compound; symmetry; system; functional; remark; result
beta-Ga2O3; -; indium replacing gallium, oct. Ga site, uncharged, defect conc. 1E20/cm³; HSE06 (partly with r²SCAN force constants) + T-matrix and Boltzmann transport; "the same calculation in r2SCAN missed its lab check; the longest shear waves are probably too slow"; mean phonon-defect scattering rate at 1 THz (mass perturbation only) 0.035 ns⁻¹
4H-SiC; P63mc; Mo on Si's site, 4H polytype, quasi-cubic (k) Si site, charge +2, no free-carrier scattering, 1e20 defects/cm³; HSE06 (partly with r²SCAN force constants) + T-matrix and Boltzmann transport; "the same calculation in r2SCAN missed its lab check on dopants that give free carriers; from a small supercell, whose images affect the defect strongly"; "mean phonon-defect scattering rate at 2 THz (mass perturbation only) 0.50 ns⁻¹; mean phonon-defect scattering rate at 3 THz (mass perturbation only) 3.5 ns⁻¹; mean phonon-defect scattering rate at 4 THz (mass perturbation only) 19 ns⁻¹; mean phonon-defect scattering rate at 6 THz (mass perturbation only) 320 ns⁻¹; mean phonon-defect scattering rate at 8 THz (mass perturbation only) 91 ns⁻¹; mean phonon-defect scattering rate at 12 THz (mass perturbation only) 60 ns⁻¹"